Calculated properties

| Compound | Space group | System | Functional | Remark | Result |
|---|---|---|---|---|---|
| hexagonal Zr2Fe3Ge | P63/mmc | non-spin-polarized | GGA-PBE | doubtful | average DOS within approximately ±0.4 eV of the Fermi level 1.494 states/eV per atom |
| trigonal NbSi5C3Ge3 | P3m1 | +3.6% (0001) biaxial strain, out-of-plane dimension fixed | GGA-PBEsol | - | average DOS within approximately ±0.4 eV of the Fermi level 0.289 states/eV per atom |
| Ni7Al2Pb2 | P-6m2 | on the lattice of Ni7Al2Ge2 | GGA-PBEsol | - | average DOS within approximately ±0.4 eV of the Fermi level 0.496 states/eV per atom |
| monoclinic VSnS4 | P2/m | (100) plane strained biaxially by -1.5% | PBE+D3(BJ) | not the ground state | average DOS within approximately ±0.4 eV of the Fermi level 0.494 states/eV per atom; maximum atom-resolved spin moment 0.802 Bohr magnetons; E_strain 4.007 meV/atom; average in-plane stress (tensile positive) -2.314 GPa |